Calculated properties

According to RPBE, a single H adatom on Al(110) (remark: the same calculation in r2SCAN+rVV10 missed its lab check on barriers) has an adatom migration barrier for hopping in the most favorable direction of 0.312 eV and a hopping diffusion barrier E_hop along the next-easiest direction after the easiest of 0.389 eV.
According to harmonic transition-state theory on r2SCAN+rVV10//rev-vdW-DF2, the surface reaction SiHCl3* → SiHCl2* + Cl* over Si-terminated TaSi2(10-12) with a preadsorbed Cl density of 7.9 per nm² (lateral cell area: 1.53 nm²) (remark: the same calculation in rev-vdW-DF2 missed its lab check on clean surfaces' barriers; the surface itself rearranges; the layer rearranges into a lower form than its reference; the layer has a lower arrangement that the search missed; counts from the reactant's rearranged layer; the top may be too high, as its layer is in a higher form than the reactant's; may include a further rebuilding of the surface; may be too fast, as any rise to the separated fragments isn't counted) has a log10 kf(200 °C) in s⁻¹ of -11.7, a log10 kf(300 °C) in s⁻¹ of -7.6 and a log10 kf(400 °C) in s⁻¹ of -4.7.
At the RPBE on r2SCAN geometries level, vacancy-mediated migration of germanium in WSi2 in I4/mmm (substituting for Si, as a complex with a vacant Si site) (remark: not checked against measurements; may not be converged with the cell's size) shows an impurity–vacancy binding energy (positive if attractive) of 0.20 eV.
According to ωB97M-V//ωB97X-D3(BJ), the gas-phase dissociative ionization e⁻ + SbCl2(NEt2) → SbCl2⁺ + NEt2 + 2 e⁻ (remark: not checked against measurements) has a minimum energy thermochemically required for the reaction at 0 K of 10.69 eV.
At the DD-PBE0 on HSE06 geometries level, substitutional sulfur on the oxygen site (SO) in wurtzite ZnO (charge +1, spin 1/2, about C1 symmetry, nucleus: Zn with 3 O at 1.93 to 1.94 Å and 1 S at 2.28 Å, 2.28 Å from the atom with the most spin, the higher in isotropic coupling's size of 2 such) (remark: this charge is never the stable one; not fully relaxed; probably depends on the cell's size; sensitive to the k-mesh; the isotropic part lacks core polarization) shows a ⁶⁷Zn isotropic hyperfine interaction A_iso of -25.5 MHz and a ⁶⁷Zn dipolar hyperfine coupling T (A∥ = a_iso + 2T) of 4.56 MHz.
At the r2SCAN level, a Ga atom (bonded to 4 O at 1.81 to 1.86 Å) (the highest in coupling of 3 such) in amorphous oxide of Ga and Zn in the atomic ratio 5:1 (quenched, defect-free, sample ID 8) (remark: such values missed their lab check; a learned potential made the glass) shows a C_Q (e²qQ/h) of ⁷¹Ga of 10.6 MHz and an EFG asymmetry parameter η of 0.76.
According to PBEsol on rescaled r2SCAN geometries, decohesion between adjacent (11-20) planes in MoP in P-6m2 (structure type WC, layer spacing d = 1.62 Å at the cleavage plane, two Mo–P-terminated surfaces) (remark: not checked against measurements; may be of another magnetic state) has an unrelaxed work of separation (both surfaces combined) of 5.98 J/m² and an ideal cleavage strength (rigid separation, estimated at the opening where the r2SCAN stress peaks) of 42.3 GPa.
At the LAK on r2SCAN geometries level, an O atom (neighbours Zn at 1.89 Å (which has 3 O), Zn at 1.91 Å (3 O), Zn at 1.95 Å (4 O), Zn at 2.13 Å (4 O); 2.73 Å from the defect) at an O vacancy (charge +2; the missing O was bonded to 1 Ga and 2 Zn; nearest metals Ga at 2.3 Å, Zn at 2.4 Å, Zn at 2.9 Å, Ga at 2.9 Å and Ga at 3.1 Å) in amorphous oxide of Ga and Zn in the atomic ratio 1:1 (remark: such values missed their lab check; a learned potential made the glass; the sign means little, as η is near 1) shows a nuclear quadrupole coupling constant C_Q of ¹⁷O of 2.23 MHz and an EFG asymmetry parameter η of 0.93.
According to HSE06 on r2SCAN geometries, an O atom (bonded to 3 Ga at 1.84 to 2.10 Å) in amorphous oxide of Ga and Zn in the atomic ratio 2:1 (quenched, defect-free, sample ID 8) (remark: such values missed their lab check; a learned potential made the glass) has a nuclear quadrupole coupling constant C_Q of ¹⁷O of 5.00 MHz.
According to RPBE//r2SCAN+rVV10, the reaction H2O(g) → OH* + H* (dissociative adsorption; OH goes to the In atom and H to the As atom) at two bonded surface atoms (bare In and bare As) on clean InAs(110) surface (lateral cell area of 1.57 nm²) (remark: r2SCAN+rVV10 missed its lab check on barriers) has an activation barrier from the adsorbed state of 1.48 eV, an ETS − E(separated reactants) of 1.08 eV and an Ea,rev of 0.42 eV.
According to HSE06+rVV10 on r2SCAN+rVV10 geometries, one Re atom on free-standing monolayer 1H-WSe2 with O in place of one Se of the upper face (where it lands from above, in a periodic sheet of 81 atoms) has a top filled electronic level, measured from the vacuum level on the side where the atom sits of -4.85 eV and a LUMO energy referenced to vacuum at the atom-bearing face of -3.92 eV.
According to HSE06-D3//r2SCAN+rVV10, NF3 on fluorinated cubic bixbyite In2O3(111) with F_br at 3.4 nm⁻² (molecular adsorption, coverage 0.56 nm⁻²) (remark: not checked against measurements; at best metastable, as a reacted form is lower in r2SCAN+rVV10) has an E_slab+ads − E_slab − E_ads,free of -0.30 eV.
At the r2SCAN+rVV10 level, a loss peak (mostly the Si-O stretch of O bonded to Hf and Si) in the infrared difference spectrum (after less before, reacting groups only, field normal to the surface, 20 cm-1 line width) of the step O-HfCl3* + H2 → O-HfHCl2* + HCl (earlier: HfCl4 binds at O-H and loses Cl as HCl) on hydroxylated α-cristobalite SiO2(101) (single silanols, 4.9 OH/nm²) (A_cell = 1.6 nm²) (remark: such values missed their lab check in r2SCAN+rVV10; the product may have lower forms) shows a harmonic vibrational frequency of 1026 cm^-1.
At the TASK level, Te on Si's site near the interface of pseudomorphic Si0.75Ge0.25 on Si(001) (site with 4 bonded Si neighbours, 2.0 Å into Si from interface 1) (remark: one site in one model; the same calculation in HSE06 missed its lab check) shows an effective electron correlation energy, U_eff, of the defect in charge state +1 of 0.30 eV.
At the r2SCAN+rVV10 level, the reaction H* + Br* → HBr(g) (recombinative desorption) at the two atoms of one dimer (Ge-H and Sn-Br) on otherwise clean Ge(001)-2×1 (2.56 nm² cell) (remark: not checked against measurements; other bonds change too) shows a reaction energy to the separated products of 2.00 eV.
At the r2SCAN-D4//ωB97X-D3(BJ) level, the reactant complex of the gas-phase protolysis Al(CH3CH(CH3)O)(CH3)2 + CH3OH → Al(CH3CH(CH3)O)(CH3O)(CH3) + CH4 (S = 0) (remark: not checked against measurements) shows an enthalpy relative to the separated reactants at 298 K of -85.7 kJ/mol.